crystal	symmetry	case	functional	remark	γ_surf [J m⁻²]
orthorhombic Bi3LiO4At2(110) surface	Amm2, No. 38	5.9 Å slab	r2SCAN	-	0.48
CaIrFeGe2	I-4m2	(100) surface, 4.1 Å film	r2SCAN	doubtful: it includes the strain energy of another functional's geometry	1.17
orthorhombic VTiW2O8(100) surface	Imm2, No. 44	10.1 Å slab	HSE06	doubtful: it includes the strain energy of another functional's geometry	0.22
monoclinic FeYF6(100) surface	C2/m, No. 12	10.5 Å slab	PBEsol	-	0.85
tetragonal Cd3Mg2S5(100) surface	I-4m2, No. 119	8.2 Å slab	PBEsol	-	0.50
CoPdGe2Si2	R3m	(11-20) surface, 4.0 Å film	HSE06	doubtful: it includes the strain energy of another functional's geometry	1.13
monoclinic ZnNiRh4(100) surface	C2/m, No. 12	13.0 Å slab	LDA	doubtful: it includes the strain energy of another functional's geometry	2.22
CrMn2Si	Fm-3m	(110) surface, 9.8 Å film	r2SCAN	doubtful: it includes the strain energy of another functional's geometry	1.95
hexagonal Sn2Pt4YCa(11-20) surface	P-6m2, No. 187	9.0 Å slab	HSE06	doubtful: it includes the strain energy of another functional's geometry	1.20
monoclinic Sn2BaCs2S4(010) surface	C2/m, No. 12	8.3 Å slab	r2SCAN	-	0.22
orthorhombic VLaO3(100) surface	-	8.2 Å slab	r2SCAN	not the ground state	1.37
trigonal B4P3As(11-20) surface	P3m1, No. 156	6.5 Å slab	LDA	doubtful: it includes the strain energy of another functional's geometry	1.87
BaMgBiH	P4/nmm	(100) surface, 9.4 Å film	PBEsol	-	0.63
tetragonal Ga4Ba9(101) surface	I4/m, No. 87	10.4 Å slab	r²SCAN+SOC	doubtful: it includes the strain energy of another functional's geometry	0.32
rhombohedral Zn2HgBeS4(11-20) surface	R3m, No. 160	3.8 Å slab	PBEsol	-	0.28
rhombohedral Cu2Pt3(0001) surface	R-3m, No. 166	10.8 Å slab	HSE06	doubtful: it includes the strain energy of another functional's geometry	0.97
monoclinic NiPS(110) surface	P21/c, No. 14	7.7 Å slab	MACE-MPA-0 (machine-learned potential)	-	0.68
Y2ZnIn	Fm-3m	(110) surface, 12.8 Å film	WC	doubtful: it includes the strain energy of another functional's geometry	1.13
VAlO3	P21/m	(100) surface, 4.9 Å film	PET-OMat-S (machine-learned potential)	not the ground state	1.42
hexagonal CuScGe(10-10) surface	P-62m, No. 189	22.3 Å slab	HISS	doubtful: it includes the strain energy of another functional's geometry	1.82
rhombohedral LaCsTe2(11-20) surface	R-3m, No. 166	11.7 Å slab	GAM	doubtful: it includes the strain energy of another functional's geometry	0.34
rhombohedral Ga4InNAs4(11-20) surface	R3m, No. 160	7.8 Å slab	optB86b-vdW	doubtful: it includes the strain energy of another functional's geometry	0.71
tetragonal SnAg3Ba(100) surface	I4mm, No. 107	9.9 Å slab	r2SCAN	-	0.75
monoclinic AlGa2InSe6(001) surface	C2/c, No. 15	13.0 Å slab	mBEEF	doubtful: it includes the strain energy of another functional's geometry	0.19